First-principles data

ωB97M-V/SMD//B3LYP-D4 with no outer waters run on aqueous conversion of [Hf(NH2O)(OH)3(H2O)2] (distorted pentagonal bipyramidal, singlet, ligand bound by 1 O on N and 1 amine N) to [Hf(NH2OH)(OH)4(H2O)] (octahedral, singlet, ligand bound by 1 O on N, protonated at amine N), balanced by liquid water; ligand, in any protonation state: hydroxylamine (remark: not checked against measurements) finished: standard-state Gibbs free energy change (25 °C) = -2.3 kJ/mol